Calculated properties

Q: What does DFT-PBEsol give for Ag3CuCo2Sn2 (Amm2) (uniaxially strained by -3% along [100])?
A: The distance from cobalt to the furthest atom in its first coordination sphere is 2.833 Å and the average transverse strain is 0.936 %.